Within B3LYP-D4/C-PCM with 12 explicit outer waters, [Ti(C6H5O7)(OH)(H2O)2] in aqueous solution (octahedral, singlet, ligand bound by 1 alcohol O and 2 carboxyl O, protonated at carboxyl O; ligand, in any protonation state: citrate) is found to have a mean bond length from Ti to the ligand's alcohol O of 1.864 Å, an average bond distance between Ti and the carboxyl O of the ligand of 2.048 Å, a d_avg(Ti–OH) of 1.761 Å, a mean bond length ⟨Ti–O_w⟩ of 2.074 Å, a number of hydrogen bonds donated to outer-sphere water molecules of 5 and a total number of HBs accepted from the outer solvating waters of 6.